Ge4TiV (F222), neutral Ti-on-vanadium antisite defect, pure-element reservoirs, 36-atom supercell | PBEsol | E_form -0.93 eV
ordered W0.25Mo0.75N (P-6m2), neutral Mo-on-W antisite defect, pure-element reservoirs, 32-atom supercell | PET-MAD-S 1.6 (machine-learned potential) | E_form -0.26 eV
Ga4P3As (P-4m2), neutral P interstitial, 32-atom cell, from the pure elements | PBE (remark: doubtful) | E_form 3.35 eV
zinc-blende cadmium(II) selenide, neutral O interstitial defect, 32-atom cell, Cd-rich growth conditions | MACE-MPA-0+D3(BJ) (machine-learned potential) | E_form -0.02 eV
Mg2AsH (P4/mmm), neutral As vacancy, 32-atom cell, from the pure elements | PET-OMat-S (machine-learned potential) | E_form 3.21 eV
ordered W0.375Mo0.625N (Cm), neutral N vacancy (site 6 of 6), pure-element reservoirs, 32-atom supercell | PBE | E_form 1.57 eV
AuCa2N (P2_1/m), neutral O interstitial defect, pure-element reservoirs, 32-atom supercell | MACE-MPA-0 (machine-learned potential) | E_form -2.90 eV
MnRb2Te2 (C2/c), neutral H interstitial defect, pure-element reservoirs, 30-atom supercell | PBEsol | E_form 0.55 eV
InAl5PAs5 (Cm), neutral In-on-Al antisite (site 3 of 5), 36-atom cell, from the pure elements | MACE-MPA-0 (machine-learned potential) | E_form 0.61 eV
PtSbSr (P-6m2), neutral Sb vacancy, (0001) biaxial strain ε = +0.75% (indexed on the ordered crystal's axes), 24 atoms per cell, elemental reference states | r2SCAN | E_form 3.14 eV
Sr2PbO4-type cadmium orthostannate, neutral Cd-on-Sn antisite defect, pure-element reservoirs, 28-atom supercell | PBEsol | E_form 5.09 eV
ordered Cd0.5Zn0.5O (Cm), neutral Cd vacancy, (10-10) biaxial strain ε = +3% (indexed on the ordered crystal's axes), 36 atoms per cell, elemental reference states | PBE | E_form 4.47 eV
Ba2SrTi3O9 (P4mm), neutral Ti vacancy (site 3 of 3), 30-atom cell, from the pure elements | LDA (remark: doubtful: it includes the strain energy of another functional's geometry) | E_form 15.22 eV
ordered Hf0.5Ti0.5O2 (P2_1), neutral O vacancy (site 4 of 4), pure-element reservoirs, 24-atom supercell | PBE (remark: doubtful: it includes the strain energy of another functional's geometry) | E_form 5.38 eV
Bi3SbTe6 (Cm), neutral Bi vacancy (site 1 of 3), pure-element reservoirs, 30-atom supercell | LAK (remark: doubtful: it includes the strain energy of another functional's geometry) | E_form 1.75 eV
Cd2NF (R-3m), neutral Cd vacancy, 28-atom cell, from the pure elements | PBEsol | E_form 1.29 eV
ordered Ge0.5Si2.5N4 (Pm), neutral N vacancy (site 2 of 8), pure-element reservoirs, 28-atom supercell | PBEsol | E_form 5.38 eV
ordered CdS0.5Se0.5 (P3m1), neutral Cd vacancy (site 2 of 6), pure-element reservoirs, 36-atom supercell | MACE-MPA-0 (machine-learned potential) | E_form 2.78 eV
GeSiCSn (P3m1), neutral Ge-on-Sn antisite, 36-atom cell, from the pure elements | AM05 (remark: doubtful: it includes the strain energy of another functional's geometry) | E_form 0.26 eV
chalcopyrite cadmium germanium diarsenide, neutral Ge-on-As antisite defect, pure-element reservoirs, 32-atom supercell | PET-OMat-S+D3(BJ) (machine-learned potential) | E_form 0.62 eV
ordered Ge0.75Sn0.25 (P-4m2), neutral native Sn interstitial, 32-atom cell, Sn-rich growth conditions | PET-OMAD-S (machine-learned potential) | E_form 2.45 eV
Mg2O3Zn (P-3m1), neutral Zn vacancy, pure-element reservoirs, 24-atom supercell | r2SCAN | E_form 6.03 eV
PdSeS (Pca21), neutral S vacancy, 24-atom cell, from the pure elements | PET-OMat-S (machine-learned potential) (remark: doubtful: it includes the strain energy of another functional's geometry) | E_form 1.50 eV
vacancy-ordered double perovskite Cs2SnCl6 (Fm-3m), neutral Cs vacancy, 36-atom cell, from the pure elements | r2SCAN+D3(BJ) (remark: doubtful: it includes the strain energy of another functional's geometry) | E_form 6.53 eV
CoNiSi4 (P-1), neutral Ni-on-Si antisite defect (next to 1 Co and 3 Ni), pure-element reservoirs, 36-atom supercell | PBE (remark: doubtful: it includes the strain energy of another functional's geometry) | E_form 0.71 eV
B2 AlIr (Pm-3m), neutral Ir vacancy, 32-atom cell, Al-rich growth conditions | LAK (remark: doubtful: it includes the strain energy of another functional's geometry) | E_form -0.85 eV
Ta4NbC5 (C2/m), neutral H interstitial, 30-atom cell, from the pure elements | PET-OMat-S (machine-learned potential) | E_form 1.88 eV
sodium tetrafluoroaurate(III) (I4/mcm), neutral native F interstitial, pure-element reservoirs, 24-atom supercell | r2SCAN | E_form 0.50 eV
AlIn2N3 (Cmc2_1), neutral Al vacancy, pure-element reservoirs, 24-atom supercell | revPBE+D3(BJ) (remark: doubtful: it includes the strain energy of another functional's geometry) | E_form 8.95 eV
AlGaInSb3 (P3m1), neutral Sb vacancy (next to 1 Al and 3 In), pure-element reservoirs, 24-atom supercell | LDA (remark: doubtful: it includes the strain energy of another functional's geometry) | E_form 2.56 eV
ordered Al1.5Ga0.5O3 (R-3), neutral O vacancy, pure-element reservoirs, 40-atom supercell | r2SCAN+rVV10 (remark: doubtful: it includes the strain energy of another functional's geometry) | E_form 6.45 eV
ordered Ga0.25Al0.75As0.5Sb0.25P0.25 (Pm), neutral native As interstitial, pure-element reservoirs, 32-atom supercell | PBEsol | E_form 2.45 eV